Task: estimate the vdW-DF3-opt2 result for trigonal La2PBr2 (P-3m1).
Answer: exfoliation energy per unit area 13.43 meV/Å²

Task: estimate the r2SCAN+rVV10 result for monoclinic InS2 (indium sulfide) (C2/m).
Answer: exfoliation energy per unit area 17.0 meV/Å² and exfoliation energy without dispersion correction 2.83 meV/Å²

Q: What does r2SCAN+rVV10 give for YGeTe3 (C2/m)?
A: The exfoliation energy per unit area is 21.4 meV/Å² and the exfoliation energy without dispersion correction is 7.03 meV/Å².

Q: What does r2SCAN+rVV10 give for In2Se3 (P-3m1)?
A: The exfoliation energy per unit area is 18.1 meV/Å².

Q: What does r2SCAN+rVV10 give for orthorhombic As2SO6 (P21212)?
A: The exfoliation energy per unit area is 21.7 meV/Å² and the exfoliation energy without dispersion correction is 9.58 meV/Å².

Task: estimate the r2SCAN+rVV10 result for rhombohedral ScInTe3 (scandium indium telluride) (R3m).
Answer: exfoliation energy per unit area 22.8 meV/Å² and exfoliation energy without dispersion correction 9.14 meV/Å²

Task: estimate the r2SCAN+rVV10 result for monoclinic NbBr2 (niobium bromide) (C2/m).
Answer: exfoliation energy per unit area 11.1 meV/Å²

Q: What does r2SCAN+rVV10 give for orthorhombic AsO2 (arsenic dioxide) (Pnma)?
A: The exfoliation energy per unit area is 18.8 meV/Å².

Q: What does r2SCAN+D4 give for BiGeTe3 (P-31m)?
A: The exfoliation energy per unit area is 14.2 meV/Å² and the exfoliation energy without dispersion correction is 4.08 meV/Å².

Q: What does optB88-vdW give for hexagonal VSe2 (vanadium diselenide) (P63/mmc)?
A: The exfoliation energy per unit area is 25.94 meV/Å².

Q: What does r2SCAN+rVV10 give for monoclinic SnSbTe3 (P21/m)?
A: The exfoliation energy per unit area is 21.1 meV/Å² and the exfoliation energy without dispersion correction is 6.26 meV/Å².

Q: What does optB86b-vdW give for rhombohedral Ca2As (calcium arsenide) (R-3m)?
A: The exfoliation energy per unit area is 50.1 meV/Å².